Computed values

At the LDA+U level, cubic Ca₂ZrFeO₆ in Fm-3m shows an electronic density of states near the Fermi level (within about 0.2 eV) of 0.135 states/eV per atom, a spin polarisation near the Fermi level of 100 % and a largest local magnetic moment (spin contribution) of 3.693 μ_B. According to WC, tetragonal Mn₂CoZn in P4mm has an electronic density of states near the Fermi level (within about 0.2 eV) of 1.040 states/eV per atom, a mean Fermi velocity ⟨vF⟩ of 1.663 10⁵ m/s, a spin polarisation near the Fermi level of 13.74 % and a largest local magnetic moment (spin contribution) of 3.228 μ_B. According to r²SCAN, orthorhombic Lu₃GeSe₂ in Immm (lattice fixed to that of Sc₃GeSe₂) has an electronic density of states near the Fermi level (within about 0.2 eV) of 0.226 states/eV per atom. According to r2SCAN+rVV10, hexagonal Nb₄Cu₃ in P6/mmm has an electronic density of states near the Fermi level (within about 0.2 eV) of 0.859 states/eV per atom. At the HSE06 level, tetragonal SrRhCoP₂ in I-4m2 shows an electronic density of states near the Fermi level (within about 0.2 eV) of 0.326 states/eV per atom, a polycrystalline shear modulus in the Voigt-Reuss-Hill approximation of 59.38 GPa, a Young's modulus (Voigt–Reuss–Hill average) of 149.2 GPa, an elastic constant C11 of 227.0 GPa, an elastic constant C12 of 86.81 GPa and an elastic constant C13 of 57.60 GPa. According to GGA-PBEsol, tetragonal AgGa₃ in P4/mmm has an electronic density of states near the Fermi level (within about 0.2 eV) of 0.372 states/eV per atom, a mean Fermi velocity ⟨vF⟩ of 13.01 10⁵ m/s, an elastic constant C11 of 80.65 GPa, an elastic constant C12 of 67.85 GPa, an elastic constant C13 of 67.03 GPa and an elastic constant C33 of 77.03 GPa. According to LDA, hexagonal VHfS₄ in P-6m2 (lattice fixed to that of WHfS₄) has an electronic density of states near the Fermi level (within about 0.2 eV) of 0.426 states/eV per atom, a spin polarisation near the Fermi level of -42.30 % and a largest local magnetic moment (spin contribution) of 0.558 μ_B. According to HSE12, YZnGa in P63mc (at 8 GPa) has an electronic density of states near the Fermi level (within about 0.2 eV) of 0.090 states/eV per atom. According to WC, orthorhombic RhCu₂ in Immm has an electronic density of states near the Fermi level (within about 0.2 eV) of 1.042 states/eV per atom, a mean Fermi velocity ⟨vF⟩ of 3.115 10⁵ m/s, a ħω_p (directional average) of 5.612 eV and a product of resistivity and electron mean free path, averaged over directions of 7.318 10⁻¹⁶ Ω m². When Zn (P63/mmc) is measured, the plasma energy is 10 eV. According to r²SCAN, hcp Zn in P6₃/mmc (hexagonal close-packed starting structure) has an electronic density of states near the Fermi level (within about 0.2 eV) of 0.173 states/eV per atom, a mean Fermi velocity ⟨vF⟩ of 15.17 10⁵ m/s, a ħω_p (directional average) of 9.239 eV, a Drude plasma frequency for light polarized in the basal plane of 8.525 eV, a c-axis Drude plasma frequency of 10.52 eV and a product of resistivity and electron mean free path, averaged over directions of 9.483 10⁻¹⁶ Ω m². At the r²SCAN level, cubic MgHfAu₂ in Fm-3m shows an electronic density of states near the Fermi level (within about 0.2 eV) of 0.467 states/eV per atom, a mean Fermi velocity ⟨vF⟩ of 7.028 10⁵ m/s, a polycrystalline shear modulus in the Voigt-Reuss-Hill approximation of 39.36 GPa, a Young's modulus (Voigt–Reuss–Hill average) of 107.7 GPa, an elastic constant C11 of 165.5 GPa and an elastic constant C12 of 121.4 GPa. According to GGA-PBEsol, hexagonal NbPdGa in P-6m2 has an electronic density of states near the Fermi level (within about 0.2 eV) of 0.703 states/eV per atom, a mean Fermi velocity ⟨vF⟩ of 2.681 10⁵ m/s, a polycrystalline shear modulus in the Voigt-Reuss-Hill approximation of 70.64 GPa, a Young's modulus (Voigt–Reuss–Hill average) of 187.9 GPa, an elastic constant C11 of 312.3 GPa and an elastic constant C12 of 159.2 GPa. At the WC level, HfVW2 in F-43m shows an electronic density of states near the Fermi level (within about 0.2 eV) of 1.200 states/eV per atom and a mean Fermi velocity ⟨vF⟩ of 4.849 10⁵ m/s. At the AM05 level, orthorhombic Sn₂Mo₂CGe₃ in Pmm2 shows an electronic density of states near the Fermi level (within about 0.2 eV) of 0.689 states/eV per atom. At the optB88-vdW level, cubic YTaAl₄ in F-43m shows an electronic density of states near the Fermi level (within about 0.2 eV) of 0.313 states/eV per atom. According to LDA (VWN), tetragonal Ba₂SrCaAu in P4/mmm has an electronic density of states near the Fermi level (within about 0.2 eV) of 0.845 states/eV per atom. At the GGA-PBEsol level, orthorhombic HfPd in Cmcm shows an electronic density of states near the Fermi level (within about 0.2 eV) of 0.675 states/eV per atom, a mean Fermi velocity ⟨vF⟩ of 2.902 10⁵ m/s, a ħω_p (directional average) of 3.446 eV and a product of resistivity and electron mean free path, averaged over directions of 16.58 10⁻¹⁶ Ω m². At the LAK level, MnP-type NiSi in Pnma shows an electronic density of states near the Fermi level (within about 0.2 eV) of 0.293 states/eV per atom. According to rSCAN, orthorhombic Ru₂PtAl₃ in Cmmm has an electronic density of states near the Fermi level (within about 0.2 eV) of 0.219 states/eV per atom. According to GGA-PBEsol, orthorhombic PtNiSi₂ in Pmc2₁ has an electronic density of states near the Fermi level (within about 0.2 eV) of 0.231 states/eV per atom. According to BLYP, PdNi2Al in P4/mmm has an electronic density of states near the Fermi level (within about 0.2 eV) of 0.916 states/eV per atom, a mean Fermi velocity ⟨vF⟩ of 2.554 10⁵ m/s, a spin polarisation near the Fermi level of -49.60 % and a largest local magnetic moment (spin contribution) of 0.310 μ_B. According to HSE06, tetragonal Rh₃Cu in P4/mmm (lattice fixed to that of Ag₃Cu) has an electronic density of states near the Fermi level (within about 0.2 eV) of 0.722 states/eV per atom. According to LDA, TaGe in P3m1 has an electronic density of states near the Fermi level (within about 0.2 eV) of 0.667 states/eV per atom. According to LDA, CuPt-ordered Ga2AsSb in R3m has an electronic density of states near the Fermi level (within about 0.2 eV) of 0.025 states/eV per atom. At the GGA-PBEsol level, TaGeP in P4/nmm shows an electronic density of states near the Fermi level (within about 0.2 eV) of 0.233 states/eV per atom, a polycrystalline shear modulus in the Voigt-Reuss-Hill approximation of 109.4 GPa, a Young's modulus (Voigt–Reuss–Hill average) of 271.6 GPa, an elastic constant C11 of 299.7 GPa, an elastic constant C12 of 115.2 GPa and an elastic constant C13 of 84.61 GPa. At the OFR2 level, tetragonal Ti₄WCu₃ in P4/mmm shows an electronic density of states near the Fermi level (within about 0.2 eV) of 0.813 states/eV per atom, a spin polarisation near the Fermi level of -0.91 % and a largest local magnetic moment (spin contribution) of 0.693 μ_B. According to AM05, Si2CGe in P3m1 has an electronic density of states near the Fermi level (within about 0.2 eV) of 0.266 states/eV per atom, a mean Fermi velocity ⟨vF⟩ of 5.581 10⁵ m/s, a ħω_p (directional average) of 4.052 eV, a Drude plasma frequency for light polarized in the basal plane of 4.616 eV, a c-axis Drude plasma frequency of 2.578 eV and a product of resistivity and electron mean free path, averaged over directions of 18.75 10⁻¹⁶ Ω m². According to TPSS, trigonal PdSe₂ in P-3m1 (lattice fixed to that of PdTe₂) has an electronic density of states near the Fermi level (within about 0.2 eV) of 0.493 states/eV per atom and a mean Fermi velocity ⟨vF⟩ of 3.760 10⁵ m/s. At the LDA level, orthorhombic Zr₄RhCu in Cmmm shows an electronic density of states near the Fermi level (within about 0.2 eV) of 0.589 states/eV per atom. At the PBEsol+SOC level, tetragonal LuRhAu₂ in P4/mmm (lattice fixed to that of ScRhAu₂) shows an electronic density of states near the Fermi level (within about 0.2 eV) of 0.146 states/eV per atom. According to optPBE-vdW, trigonal HfNbS₂Te₂ in P3m1 has an electronic density of states near the Fermi level (within about 0.2 eV) of 0.625 states/eV per atom. At the N12-SX level, cubic MgHfIrGa in F-43m shows an electronic density of states near the Fermi level (within about 0.2 eV) of 0.283 states/eV per atom and a mean Fermi velocity ⟨vF⟩ of 5.273 10⁵ m/s.